DFT results

| Formula | Case | Method | Remark | Result |
|---|---|---|---|---|
| bare W(110) | reaction Hf(NMe2)4 → C8H23HfN4* + H* (by C-H scission; Hf(NMe2)4 = tetrakis(dimethylamido)hafnium) at a full inhibitor layer of phenol (bound by phenol → C6H5O* + ½ H2; 2.7 per nm²), less one molecule per cell,, 1.48 nm² cell | r2SCAN+rVV10 | not checked against measurements | reaction energy (from the separated reactants to the adsorbed products) -1.58 eV |
| OH/H-terminated Si(100)-(2×1) (one of each per dimer, all OH on the same side of the dimer row) | MoOCl4 adsorbed, in-plane cell area 1.18 nm² | r2SCAN+rVV10 | an electron probably moves on adsorption | shortest distance from the molecule's Mo to the surface's O 2.39 Å; shortest distance from the molecule's Cl to the surface's H 2.20 Å; elongation of the molecule's most stretched Mo-Cl bond on adsorption 5 % |